DFT results

Formula & Symmetry & Functional & Result \\
\hline
FeAgZn2 & P4/mmm & r2SCAN & Im ε_inter at ħω = 0.5 eV 90; Im ε_inter at ħω = 0.75 eV 56; Im ε_inter at ħω = 1 eV 31; Im ε_inter at ħω = 1.25 eV 23; Im ε_inter at ħω = 1.5 eV 21; Im ε_inter at ħω = 2 eV 23 \\
ScRuSb & P-62m & r2SCAN & Im ε_inter at ħω = 0.5 eV 9.3; Im ε_inter at ħω = 0.75 eV 24; Im ε_inter at ħω = 1 eV 18; Im ε_inter at ħω = 1.25 eV 18; Im ε_inter at ħω = 1.5 eV 18; Im ε_inter at ħω = 2 eV 17 \\
NdRe2 & P63/mmc & r2SCAN & Im ε_inter at ħω = 0.5 eV 103; Im ε_inter at ħω = 0.75 eV 95; Im ε_inter at ħω = 1 eV 65; Im ε_inter at ħω = 1.25 eV 49; Im ε_inter at ħω = 1.5 eV 40; Im ε_inter at ħω = 2 eV 28 \\
tetragonal Mg3Pt2Au & P4/mmm, tetragonal & r2SCAN & Im ε_inter at ħω = 0.5 eV 117; Im ε_inter at ħω = 0.75 eV 53; Im ε_inter at ħω = 1 eV 34; Im ε_inter at ħω = 1.25 eV 21; Im ε_inter at ħω = 1.5 eV 17; Im ε_inter at ħω = 2 eV 14 \\
monoclinic LaAgZn & C2/m, monoclinic & r2SCAN & Im ε_inter at ħω = 3 eV 7.0; Im ε_inter at ħω = 5 eV 5.2 \\
tetragonal WRhZn & P4/nmm, tetragonal & r2SCAN & Im ε_inter at ħω = 3 eV 20; Im ε_inter at ħω = 5 eV 14 \\
tetragonal Rh2IrAu & P4/mmm, tetragonal & r2SCAN & Im ε_inter at ħω = 3 eV 15; Im ε_inter at ħω = 5 eV 5.3 \\
orthorhombic SrAgGe2 & Pnma, orthorhombic & r2SCAN & Im ε_inter at ħω = 0.5 eV 20; Im ε_inter at ħω = 0.75 eV 17; Im ε_inter at ħω = 1 eV 13; Im ε_inter at ħω = 1.25 eV 13; Im ε_inter at ħω = 1.5 eV 16; Im ε_inter at ħω = 2 eV 13 \\
trigonal Hf2CuAuGa2 & P3m1, trigonal & r2SCAN & Im ε_inter at ħω = 0.5 eV 0.58; Im ε_inter at ħω = 0.75 eV 20; Im ε_inter at ħω = 1 eV 35; Im ε_inter at ħω = 1.25 eV 21; Im ε_inter at ħω = 1.5 eV 20; Im ε_inter at ħω = 2 eV 24 \\
cubic LaPdPt4 & F-43m, cubic & r2SCAN & Im ε_inter at ħω = 0.5 eV 81; Im ε_inter at ħω = 0.75 eV 53; Im ε_inter at ħω = 1 eV 54; Im ε_inter at ħω = 1.25 eV 31; Im ε_inter at ħω = 1.5 eV 28; Im ε_inter at ħω = 2 eV 27 \\
hexagonal PdNb4Se8 & P63/mmc, hexagonal & r2SCAN & Im ε_inter at ħω = 0.5 eV 35; Im ε_inter at ħω = 0.75 eV 24; Im ε_inter at ħω = 1 eV 15; Im ε_inter at ħω = 1.25 eV 5.6; Im ε_inter at ħω = 1.5 eV 4.3; Im ε_inter at ħω = 2 eV 7.4 \\
BaCaZn2 & P4/mmm & r2SCAN & Im ε_inter at ħω = 3 eV 5.5; Im ε_inter at ħω = 5 eV 2.6 \\
tetragonal MgNi2RhC & P4/mmm, tetragonal & r2SCAN & Im ε_inter at ħω = 0.5 eV 27; Im ε_inter at ħω = 0.75 eV 28; Im ε_inter at ħω = 1 eV 40; Im ε_inter at ħω = 1.25 eV 32; Im ε_inter at ħω = 1.5 eV 23; Im ε_inter at ħω = 2 eV 17 \\
cubic Ca3Ag8 & Im-3m, cubic & r2SCAN & Im ε_inter at ħω = 3 eV 2.6; Im ε_inter at ħω = 5 eV 3.9 \\
hexagonal LaCu3Au2 & P6/mmm, hexagonal & r2SCAN & Im ε_inter at ħω = 0.5 eV 60; Im ε_inter at ħω = 0.75 eV 47; Im ε_inter at ħω = 1 eV 27; Im ε_inter at ħω = 1.25 eV 17; Im ε_inter at ħω = 1.5 eV 12; Im ε_inter at ħω = 2 eV 9.1 \\
monoclinic Cu5AgAl6 & P2/m, monoclinic & r2SCAN & Im ε_inter at ħω = 0.5 eV 57; Im ε_inter at ħω = 0.75 eV 37; Im ε_inter at ħω = 1 eV 47; Im ε_inter at ħω = 1.25 eV 47; Im ε_inter at ħω = 1.5 eV 46; Im ε_inter at ħω = 2 eV 40 \\
tetragonal ScB4 & P4/mbm, tetragonal & r2SCAN & Im ε_inter at ħω = 3 eV 7.7; Im ε_inter at ħω = 5 eV 7.7 \\
tetragonal Nb4ZnGa & P4/mcc, tetragonal & r2SCAN & Im ε_inter at ħω = 0.5 eV 65; Im ε_inter at ħω = 0.75 eV 41; Im ε_inter at ħω = 1 eV 39; Im ε_inter at ħω = 1.25 eV 37; Im ε_inter at ħω = 1.5 eV 31; Im ε_inter at ħω = 2 eV 26 \\
tetragonal ordered Mg0.2Zn0.8Ag & P4/mmm, tetragonal & r2SCAN & Im ε_inter at ħω = 0.5 eV 53; Im ε_inter at ħω = 0.75 eV 12; Im ε_inter at ħω = 1 eV 4.5; Im ε_inter at ħω = 1.25 eV 2.2; Im ε_inter at ħω = 1.5 eV 1.3; Im ε_inter at ħω = 2 eV 5.9 \\
orthorhombic Ca2Au9Zn3 & C222, orthorhombic & r2SCAN & Im ε_inter at ħω = 3 eV 6.3; Im ε_inter at ħω = 5 eV 5.1 \\
trigonal GaSb4Te7 & P-3m1, trigonal & r²SCAN+rVV10 & Im ε_inter at ħω = 0.5 eV 29; Im ε_inter at ħω = 0.75 eV 25; Im ε_inter at ħω = 1 eV 28; Im ε_inter at ħω = 1.25 eV 45; Im ε_inter at ħω = 1.5 eV 48; Im ε_inter at ħω = 2 eV 45 \\
Ca2LaAl & P4mm & r2SCAN & Im ε_inter at ħω = 0.5 eV 87; Im ε_inter at ħω = 0.75 eV 63; Im ε_inter at ħω = 1 eV 44; Im ε_inter at ħω = 1.25 eV 29; Im ε_inter at ħω = 1.5 eV 23; Im ε_inter at ħω = 2 eV 10 \\
Er6Zn23Ge & Fm-3m & r2SCAN & Im ε_inter at ħω = 3 eV 18; Im ε_inter at ħω = 5 eV 6.2 \\
cubic CrNiRuAl & F-43m, cubic & r2SCAN & Im ε_inter at ħω = 0.5 eV 52; Im ε_inter at ħω = 0.75 eV 26; Im ε_inter at ħω = 1 eV 34; Im ε_inter at ħω = 1.25 eV 43; Im ε_inter at ħω = 1.5 eV 33; Im ε_inter at ħω = 2 eV 23 \\
trigonal AgSeF6 & P312, trigonal & r2SCAN & Im ε_inter at ħω = 0.5 eV 0.00; Im ε_inter at ħω = 0.75 eV 0.10; Im ε_inter at ħω = 1 eV 4.5; Im ε_inter at ħω = 1.25 eV 4.6; Im ε_inter at ħω = 1.5 eV 2.5; Im ε_inter at ħω = 2 eV 0.61 \\
UNi2B2C & I4/mmm & r2SCAN & Im ε_inter at ħω = 3 eV 12; Im ε_inter at ħω = 5 eV 7.1 \\
monoclinic Cu3SnSeS3 & Cm, monoclinic & r2SCAN & Im ε_inter at ħω = 3 eV 4.0; Im ε_inter at ħω = 5 eV 7.8 \\
orthorhombic Ni5GaAl2 & Cmmm, orthorhombic & r2SCAN & Im ε_inter at ħω = 3 eV 8.8; Im ε_inter at ħω = 5 eV 11 \\
rhombohedral Co3TeO8 & R-3m, rhombohedral & r²SCAN+U+rVV10 & Im ε_inter at ħω = 3 eV 2.3; Im ε_inter at ħω = 5 eV 5.6 \\
orthorhombic BaCaCuSb2 & Cmc21, orthorhombic & r²SCAN+rVV10 & Im ε_inter at ħω = 3 eV 9.2; Im ε_inter at ħω = 5 eV 7.2 \\
ScTa5C5 & C2/m & r2SCAN & Im ε_inter at ħω = 3 eV 14; Im ε_inter at ħω = 5 eV 11 \\
tetragonal SrMg12 & I4/mmm, tetragonal & r2SCAN & Im ε_inter at ħω = 3 eV 3.4; Im ε_inter at ħω = 5 eV 0.80 \\